Computed values

monoclinic MgSbTe<sub>2</sub>Br in C2/m, no. 12 by PET-OMat-S (machine-learned potential) → minimum optical phonon frequency ω<sub>min</sub> at the Γ point (imaginary modes negative) 31.03 cm-1
NbPtZn in P-6m2 by PET-MAD-S 1.6 (machine-learned potential) → minimum optical phonon frequency ω<sub>min</sub> at the Γ point (imaginary modes negative) 79.23 cm-1